Calculated properties

AuSn₄(010) (Ccce)/BaTe₂(112) (I4/mcm) contact
functional: r2SCAN+rVV10 with HSE06 band edges
remark: this method failed a lab check: a barrier's change between two metals on one substrate
electron Schottky barrier: 0.74 eV
hole Schottky barrier: 0.34 eV

TaNi2 on CdS(10-10)
functional: r2SCAN with HSE06 band edges
remark: this method failed its lab check
electron Schottky barrier: 0.32 eV
hole Schottky barrier: 1.84 eV

ThRh₃(100) (Pm3̄m)/SrO(100) (Fm3̄m) contact
functional: r2SCAN+rVV10 with HSE06 band edges
remark: this method failed a lab check: a barrier's change between two metals on one substrate
electron Schottky barrier: 2.12 eV
hole Schottky barrier: 2.65 eV

P63/mmc Ti(0001) on P-1 Mg2V2O7(010)
functional: r2SCAN+rVV10 with HSE06 band edges
remark: this method failed a lab check: a barrier's change between two metals on one substrate
electron Schottky barrier: 0.38 eV
hole Schottky barrier: 3.84 eV

Ge(111)–RuAl interface
functional: r2SCAN with HSE06 band edges
remark: this method failed its lab check
electron Schottky barrier: 0.69 eV
hole Schottky barrier: -0.04 eV

a-Tm₀.₇Al₀.₃O₀.₉₁N₀.₃₉/Si gate stack
functional: r2SCAN with hybrid band edges
remark: a learned potential made the glass; this method failed its lab check; 4f levels left out
ΔEc (Tm₀.₇Al₀.₃O₀.₉₁N₀.₃₉ minus Si): 1.471 eV
ΔEv (barrier for holes from Si into Tm₀.₇Al₀.₃O₀.₉₁N₀.₃₉): 1.612 eV

CoSi2 on β-Ga2O3(100)
functional: r2SCAN with HSE06 band edges
remark: this method failed its lab check
electron Schottky barrier: 0.54 eV
hole Schottky barrier: 3.64 eV

AlN(0001)–RhSi interface
functional: r2SCAN with HSE06 band edges
remark: this method failed its lab check
electron Schottky barrier: 2.68 eV
hole Schottky barrier: 2.93 eV

Mg2Er on AlGaSb2(001)
functional: r2SCAN with HSE06 band edges
remark: this method failed its lab check; 4f levels left out
electron Schottky barrier: 0.40 eV
hole Schottky barrier: 0.45 eV

NiSi₂(111) (Fm3̄m)/AgAuF₄(112) (I4/mcm) contact
functional: r2SCAN+rVV10 with HSE06 band edges
remark: this method failed a lab check: a barrier's change between two metals on one substrate
electron Schottky barrier: 1.17 eV
hole Schottky barrier: 1.13 eV

GaN(101̄0)–NiB interface
functional: r2SCAN with HSE06 band edges
remark: this method failed its lab check
electron Schottky barrier: 0.85 eV
hole Schottky barrier: 2.30 eV

c-BN(110)–Pb interface
functional: r2SCAN with HSE06 band edges
remark: this method failed its lab check
electron Schottky barrier: 1.97 eV
hole Schottky barrier: 3.81 eV

GdSb(100) (Fm3̄m)/MgSe₂(100) (Pa3̄) contact
functional: r2SCAN+rVV10 with HSE06 band edges
remark: this method failed a lab check: a barrier's change between two metals on one substrate; 4f levels left out
electron Schottky barrier: 1.34 eV
hole Schottky barrier: 1.33 eV

a-Sr₀.₈Mg₀.₂O/4H-SiC gate stack
functional: r2SCAN with hybrid band edges
remark: a learned potential made the glass; this method failed a lab check: barrier for electrons
ΔEc (Sr0.8Mg0.2O minus 4H-SiC): -0.176 eV

ScNi2Ga on AlGaN2(000-1)
functional: r2SCAN with HSE06 band edges
remark: this method failed its lab check
electron Schottky barrier: 0.80 eV
hole Schottky barrier: 3.39 eV

TiW(111) (Fd3̄m) [bcc (111)]/BaAl₂O₄(0001) (P6₃22) contact
functional: r2SCAN+rVV10 with HSE06 band edges
remark: this method failed a lab check: a barrier's change between two metals on one substrate
electron Schottky barrier: 0.81 eV
hole Schottky barrier: 4.83 eV

Al(001)/4H-structured SiC(112̄0) stack
functional: r2SCAN+rVV10 with HSE06 band edges
electron Schottky barrier: 1.49 eV
measured: Al on SiC: Schottky barrier for electrons = 1.3 eV (300 K, n-type, highest reported value)

HoHg(110) (Pm3̄m)/PtS(101) (P4₂/mmc) contact
functional: r2SCAN+rVV10 with HSE06 band edges
remark: this method failed a lab check: a barrier's change between two metals on one substrate; 4f levels left out
electron Schottky barrier: 0.50 eV
hole Schottky barrier: 1.07 eV

TaIrTe₄(001) (Pmn2₁)/AlGaAs₂(100) (P4̄m2) [zincblende (110)] contact
functional: r2SCAN+rVV10 with HSE06 band edges
remark: this method failed a lab check: a barrier's change between two metals on one substrate
electron Schottky barrier: 0.85 eV
hole Schottky barrier: 0.90 eV

Si(111)–Nb₃Os interface
functional: r2SCAN with HSE06 band edges
remark: this method failed its lab check
electron Schottky barrier: 0.23 eV
hole Schottky barrier: 0.89 eV

Pt2Sn3 on 4H-SiC(000-1)
functional: r2SCAN with HSE06 band edges
remark: this method failed its lab check
electron Schottky barrier: 1.15 eV
hole Schottky barrier: 1.99 eV

Fm-3m HfC(100) on I-42d AgInS2(110)
functional: r2SCAN+rVV10 with HSE06 band edges
remark: this method failed a lab check: a barrier's change between two metals on one substrate
electron Schottky barrier: 0.43 eV
hole Schottky barrier: 1.02 eV

GaN(0001̄)–Ta₂Co interface
functional: r2SCAN with HSE06 band edges
remark: this method failed its lab check
electron Schottky barrier: 1.04 eV
hole Schottky barrier: 2.11 eV

ZnS(110)–WGe₂ interface
functional: r2SCAN with HSE06 band edges
remark: this method failed a lab check: a barrier's change between two contacts on one III–V crystal; this method failed a lab check: a barrier's change between two nitrides or other such compounds on Si or Ge
electron Schottky barrier: 1.40 eV
hole Schottky barrier: 1.96 eV